DFT results

c-In2O3, vacancy on O's site, charge state +2 / r²SCAN (remark: a lower structure may have been missed; this charge state may not be the stable one) / minimum vacancy-to-indium distance d_min 2.32 Å / In-to-vacancy distance d(In–vac) for the 2nd–3rd closest In atoms 2.39 Å / distance of the 4th nearest indium atom from the vacant lattice site 2.48 Å / minimum vacancy-to-oxygen distance d_min 2.56 Å / distance of the 2nd closest O atom from the vacancy site 2.63 Å / distance of the 3rd closest oxygen atom from the vacancy center 2.66 Å
zinc-blende InP in F-43m, vacancy on P's site, charge +3 / PBEsol (remark: a lower structure may have been missed; this charge state may not be the stable one) / vacancy–In distance (4 nearest In atoms) 3.13 Å